Task: estimate the rev-vdW-DF2//r2SCAN+rVV10 result for the etch step (*O)SiF3 + HF(g) + NH3(g) → *OH + NH3(g) + SiF4(g) (HF breaking the last Si-O back bond, with NH3 as the proton's relay; once the site has reacted with 2 HF) on a-SiO2 slab carrying 1.4 free OH per nm² of surface (Si site with initial Si-F bond lengths of 1.56, 1.57 and 1.58 Å and Si-O of 1.59 Å, cleavage of the 1.59 Å bond, 1.45 nm² surface cell) (remark: not checked against measurements; one patch of a glass that a learned potential made; one site of one small amorphous model; the surface is metastable, as it has a lower form).
Answer: E(slab with both reactants co-adsorbed) − E(slab) − ΣE(isolated molecules) -1.53 eV and overall reaction energy (isolated reactants to isolated products) 0.03 eV

Q: What does rev-vdW-DF2//r2SCAN+rVV10 give for the etch step (*N)SiF3 + HF(g) + HF(g) → *NH + HF(g) + SiF4(g) (HF breaking the last Si-N back bond, with a second HF as the proton's relay; once the site has reacted with 2 HF) on amorphous Si3N4 with 4.3 NH2 and 4.3 NH per nm² (Si site, starting bonds (Å): F 1.58, F 1.58, F 1.58, N 1.67, cell 1.16 nm²) (remark: not checked against measurements; a proton is already shared or passed in the adsorbed state; one patch of a glass that a learned potential made; one site of one small amorphous model; the surface is metastable, as it has a lower form)?
A: The initial-state coadsorption energy E_coads for both molecules (negative values indicate binding) is -1.66 eV.

Q: What does RPBE//r2SCAN+rVV10 give for the etch step (*N)(*O)2Si(OH) + H2O(g) + H2O(g) → (*N)(*O)Si(OH)2 + *OH + H2O(g) (H2O breaking the Si-O back bond, with a second H2O as the proton's relay) on amorphous Si2N2O surface with 1.7 NH2/nm², 3.4 OH/nm² and 3.4 NH/nm² (Si site with initial Si-O bond lengths of 1.62, 1.63 and 1.63 Å and Si-N of 1.71 Å, cleavage of the 1.63 Å bond, 1.18 nm² surface cell) (remark: not checked against measurements; one patch of a glass that a learned potential made; one site of one small amorphous model; the surface is metastable, as it has a lower form)?
A: The E(slab with both reactants co-adsorbed) − E(slab) − ΣE(isolated molecules) is -0.52 eV and the reaction energy E_rxn (separated reactants to separated products, best of the sites sampled) is 0.23 eV.

Q: What does rev-vdW-DF2//r2SCAN+rVV10 give for the etch step (*Ge)(*GeH)GeF2 + HF(g) + H2O(g) → (*GeH)GeF3 + *GeH + H2O(g) (HF breaking the Ge-Ge back bond, with H2O as the proton's relay; once the site has reacted with 1 HF) on H/Ge(110) at a coverage of one H on every top-layer Ge atom (1.36 nm² surface cell) (remark: not checked against measurements)?
A: The E(slab with both reactants co-adsorbed) − E(slab) − ΣE(isolated molecules) is -0.95 eV and the reaction energy E_rxn (separated reactants to separated products, best of the sites sampled) is -0.49 eV.